Computed values

According to HSE06, the B_C–H complex near the interface between SiO2 and the polar faces of 4H-SiC (6.4 Å deep in 4H-SiC, interface 1, Si-face (0001) 4H-SiC/SiO2) (remark: one site in one model; not checked against measurements) has a passivation reaction energy (negative if exothermic) exchanging atoms with H2 molecules (Fermi level at mid-gap of 4H-SiC) of 0.53 eV.